According to PET-OMat-S (machine-learned potential), Rb4MoS4 (P-43m) has a B0 of 13 GPa.
At the PBEsol level, TaNbCN (I-4m2) shows a near-Fermi-level density of states (DOS, window half-width ≈ 0.4 eV) of 0.394 states/eV per atom.
According to r²SCAN, a neutral titanium antisite on the hafnium site in TiHfN (Cmmm) (periodic cell with 24 atoms) has a near-Fermi-level density of states (DOS, window half-width ≈ 0.4 eV) of 0.452 states/eV per atom.
According to SevenNet-0 (machine-learned potential), ordered Cs₀.₅Rb₀.₅SbO₃ (Fm-3m) has a formation energy per atom of -1.35 eV per atom.
According to PBE+D3(BJ), W2ZrMoTe8 (Pm) has a density of 8.724 g/cc, a nearest-neighbor distance averaged over all atoms of 2.759 angstrom, a cell length a of 6.507 angstrom, a b-axis lattice constant of 3.489 angstrom, a cell length c of 13.24 angstrom and a lattice parameter β (conventional cell) of 93.99 degrees.
According to PBEsol, the (110) surface of MoNi (P4/mmm) (11.1 Å film) has a work function Φ of 4.37 eV.
According to PET-OMat-S (machine-learned potential), a neutral gallium antisite on the phosphorus site (next to 2 Ga and 2 In) in GaIn₂P₃ (I-4m2) ((001) biaxial strain ε = -1% (indexed on the ordered crystal's axes), 30 atoms per cell, elemental reference states) has an E_form of 2.02 eV.
According to PBE, In2PSb (Cm) has a mean separation ⟨d⟩ between indium and its 4 closest neighbors of 2.729 angstrom.
At the PBE level, a nanosheet of CdI2-type tin(IV) selenide (1-layer-thick film) shows a computed minimum direct band gap of 1.193 eV. In experiments on bulk SnSe2 (CdI2 type (C6), P-3m1), the smallest direct gap is 1.62 eV (direct transition, optical absorption).
At the PBE0@PBE level, a nanosheet of ordered SnS₁.₅Se₀.₅ (Pmc2₁) (2L) shows a computed energy band gap of 2.26 eV.
According to PBE, Ga3AlAs3Sb (P3m1) (remark: doubtful) has an elastic constant C44 of 28.04 GPa, a Poisson's ratio from the Hill-averaged bulk and shear moduli of 0.295, a calculated Vickers hardness (empirical relation) of 4.151 GPa, a longitudinal sound velocity vl (polycrystalline) of 4.453 km/s, a transverse sound velocity vt of the polycrystalline aggregate of 2.401 km/s and a Debye temperature from elastic wave velocities of 271.6 K.
According to LDA, a (110)-oriented surface of Al₂CuCo (P4/mmm) (film thickness 10.2 Å) has a near-Fermi-level density of states (DOS, window half-width ≈ 0.2 eV) of 0.619 states/eV per atom and a maximum local spin moment of 0.012 Bohr magnetons.